Computed values

optB88-vdW//rev-vdW-DF2 predicts that the reaction of Al(N(CH3)2)3* with ZrCl4* to Al(N(CH3)2)3Cl* + ZrCl3* on the Al-terminated (110) face of D023 ZrAl3 (remark: this method puts whole depositions too far uphill) has a reaction energy (each species adsorbed separately) of 0.81 eV.